{"compound": "Rh₂Sn₂Sr", "space_group": "No. 139", "system": "(100) surface plane, 4.4 Å film", "method": "DFT-HSE06", "computed band gap [eV]": 0.00}
{"compound": "Fe₄Ir", "space_group": "No. 87", "method": "PBEsol+DMFT", "computed band gap [eV]": 0.00}
{"compound": "La3Cr2N6", "space_group": "I4/mmm", "system": "(101) surface, 3.7 Å film", "method": "DFT-HSE06", "computed band gap [eV]": 0.00}
{"compound": "Ti", "space_group": "R-3m", "method": "DFT (LDA)", "computed band gap [eV]": 0.00, "measured": "Ti (P63/mmc): band gap 0 eV (a metal, no gap)"}
{"compound": "AsGa₂Sb", "space_group": "No. 8", "method": "DFT-PBEsol", "computed band gap [eV]": 0.00, "measured": "GaAs0.5Sb0.5 (alloy, F-43m): band gap 0.81 eV"}
{"compound": "Ca₂GeS₄", "space_group": "No. 70", "system": "(001) surface plane, 7.5 Å film", "method": "DFT-HSE06", "computed band gap [eV]": 3.52}
{"compound": "Li2TiO3", "space_group": "C2/c", "system": "(010) surface, 4.3 Å film", "method": "HSEsol", "computed band gap [eV]": 3.81}
{"compound": "SrMg2PtIn", "space_group": "I4mm", "system": "(100) surface, 13.1 Å film", "method": "DFT-PBEsol", "computed band gap [eV]": 0.00}
{"compound": "NaLiTe", "space_group": "Pnma", "system": "(100) surface, 11.4 Å film", "method": "vdW-DF2", "computed band gap [eV]": 1.51}
{"compound": "CdMn2Br6", "space_group": "C2/m", "system": "sheet, 1 layer", "method": "r2SCAN+rVV10", "computed band gap [eV]": 2.81}
{"compound": "Al₄MgSr", "space_group": "No. 191", "system": "(101̄0) surface plane, 8.0 Å film", "method": "DFT-HSE06", "computed band gap [eV]": 0.00}
{"compound": "Mg2Ni3In", "space_group": "P63/mmc", "method": "DFT-r2SCAN", "computed band gap [eV]": 0.00}
{"compound": "IST", "space_group": "No. 164", "system": "(101̄0) surface plane, 3.7 Å film", "method": "HISS", "computed band gap [eV]": 0.00}
{"compound": "SrY4In5", "space_group": "P4/mmm", "system": "(101) surface, 11.1 Å film", "method": "HSE12s", "computed band gap [eV]": 0.00}
{"compound": "AuNi₂PtSc₄", "space_group": "No. 166", "system": "(112̄0) surface plane, 4.6 Å film", "method": "DFT-HSE06", "computed band gap [eV]": 0.00}
{"compound": "Fe6PtPdNi2", "space_group": "P4mm", "system": "(110) surface, 7.5 Å film", "method": "HSEsol", "computed band gap [eV]": 0.00}